Computed values

[r2SCAN+rVV10] Br₃CaNa (space group R3̄, rhombohedral): second-order elastic constant C11 = 35.4 GPa, second-order elastic constant C12 = 19.3 GPa, second-order elastic constant C13 = 17.8 GPa, second-order elastic constant C33 = 32.0 GPa, second-order elastic constant C44 = 10.4 GPa, second-order elastic constant C14 = -1.1 GPa
[r2SCAN+rVV10] C₈H₁₀K₂O₁₀ (space group P2₁/c, monoclinic): second-order elastic constant C44 = 29.4 GPa, second-order elastic constant C55 = 11.1 GPa, second-order elastic constant C66 = 11.3 GPa, second-order elastic constant C15 = -0.4 GPa, second-order elastic constant C25 = 2.7 GPa, second-order elastic constant C35 = 6.5 GPa
[r2SCAN] B₃O₆Sc (space group C2, monoclinic): second-order elastic constant C46 = -5.2 GPa
[r2SCAN] Ba₂F₈Pb (space group Cm, monoclinic): second-order elastic constant C44 = 36.3 GPa, second-order elastic constant C55 = 31.5 GPa, second-order elastic constant C66 = 40.2 GPa, second-order elastic constant C15 = -5.8 GPa, second-order elastic constant C25 = -2.8 GPa, second-order elastic constant C35 = -8.5 GPa